DFT results

When TlMnAsI6(11-20) surface [No. 149] (14.6 Å film) is calculated with r²SCAN, the maximum spin magnetic moment on a single atom is 4.419 μ_B.
We ran HSEsol on BaCa2LaAg4 [R-3m] and found that its average DOS within approximately ±0.4 eV of the Fermi level is 0.592 states/eV per atom.
When a neutral zinc-on-cobalt antisite defect in Sc4CoZnGa2 [No. 166] (32-atom cell) is calculated with GGA-PBEsol, the average DOS within approximately ±0.4 eV of the Fermi level is 0.566 states/eV per atom, the spin polarization near the Fermi level is 5.97 %, the net spin magnetic moment per cell is 1.312 μ_B and the maximum spin magnetic moment on a single atom is 0.806 μ_B.
When a neutral interstitial hydrogen atom in Li2PbSnS2Se2 [No. 5] (32-atom cell) is calculated with r²SCAN, the theoretical largest energy gap near the Fermi level is 1.619 eV and the theoretical electronic gap between occupied and empty levels is 0.000 eV.
When a neutral arsenic-on-cobalt antisite defect in YHfCoAs2 [No. 186] (30-atom cell) is calculated with GGA-PBEsol (remark: doubtful: the moment doesn't fit the electron count, so bands are partly filled on this k-mesh), the theoretical electronic gap between occupied and empty levels is 0.000 eV.
When a carbon-for-nitrogen substitution (next to 2 Ga and 2 In) in InGa3N4 [No. 25] (1 in 16) is calculated with rMS-RPBEl, the net spin magnetic moment per cell is 1 μ_B and the maximum spin magnetic moment on a single atom is 0.273 μ_B.
We ran HSE on a neutral Mg interstitial in KMg4Bi3 [P4/mmm] (32-atom cell) and found that its theoretical largest energy gap near the Fermi level is 0.314 eV and its theoretical electronic gap between occupied and empty levels is 0.000 eV.
When SrAuAs(11-20) surface [No. 187] (4.4 Å film) is calculated with HSE, the theoretical E_gap is 0.58 eV.